## CdMg3S3Se in Pmm2
HLE17 results
remark: doubtful
harmonic average of the effective mass of holes over crystal directions: 0.820 m_e

## CaZnAl4 intermetallic in F-43m, on the lattice of CaMgAl4
HSE06 results
calculated band-gap energy: 0.00 eV

## In2AlBAs4 in Amm2, +2.25% biaxial strain in the (001) plane, other dimensions held
N12 results
frequency of the lowest Γ-point optical mode (negative values denote imaginary frequencies): 49.38 cm^-1

## barium strontium gallium oxide BaSrGa4O8 in P-31m
MACE-MPA-0 (machine-learned potential) results
formation energy: -2.38 eV atom⁻¹

## Co3PtMn4 in Im-3m
PBEsol+DMFT results
largest local d moment surviving at long times in the paramagnet: 3.512 μB
maximum equal-time d-shell moment: 3.678 μB

## HfSn2C3 in P3m1
RPA@r²SCAN results
formation energy: 0.32 eV atom⁻¹

## calcium iridium manganese silicide CaIrMnSi2 in I-4m2
HSE06 results
electronic density of states near the Fermi level (within about 0.2 eV): 0.340 states/eV per atom
spin polarization near the Fermi level: 16.83 %
maximum atom-resolved spin moment: 3.703 μB

## ordered Zr0.5Ti0.5As in P-3m1
PBEsol+DMFT results
largest local d moment surviving at long times in the paramagnet: 0.171 μB
maximum equal-time d-shell moment: 1.600 μB
QP mass enhancement: 1.159

## gold nickel telluride AuNiTe2 in R-3m, on the lattice of AgNiTe2
PBEsol results
electronic density of states near the Fermi level (within about 0.2 eV): 0.605 states/eV per atom
mean Fermi speed: 6.841 10⁵ m/s
polarization-averaged intraband plasma energy: 6.676 eV
in-plane Drude plasma frequency: 7.079 eV
Drude ħω_p (c-axis component): 5.788 eV
directionally averaged resistivity–mean free path product: 9.090 10⁻¹⁶ Ω m²

## lutetium copper oxide LuCuO2 in P6_3/mmc, -1.5% biaxial strain in the (10-10) plane, other dimensions held
MS0 results
calculated band-gap energy: 2.76 eV

## ordered W0.5Mo0.5S2 in P-6m2, +4.5% biaxial strain in the (0001) plane, other dimensions held
vdW-DF3-opt2 results
strain energy: 58.41 meV per atom
avg. in-plane stress (+ = tension): 10.93 GPa

## ordered Ge0.125Si0.875C in P-4m2
TASK results
remark: doubtful
electron effective mass m*: 0.31 m_e

## LiZrPtIn intermetallic in F-43m, +2% biaxial strain in the (001) plane, other dimensions held
AM05 results
calculated band-gap energy: 1.01 eV

## LuTiSbO6 in P312
vdW-DF2 results
frequency of the lowest Γ-point optical mode (negative values denote imaginary frequencies): 90.76 cm^-1

## HfZrCo2Cd intermetallic in C2
r2SCAN results
atomic volume: 16.6 Å^3/atom

## zirconium platinum sulfide Zr2PtS6 in P-3m1, +2% uniaxial strain along [1-100]
HSE06+D3 results
unit-cell parameter a: 3.658 angstrom
cell parameter along the c axis: 17.14 angstrom
density: 4.823 g/cm^3
mean nearest-neighbor separation: 2.494 angstrom
distance from platinum to the closest atom in its first coordination shell: 2.391 angstrom
maximum first-shell Pt–neighbour separation r_max: 2.406 angstrom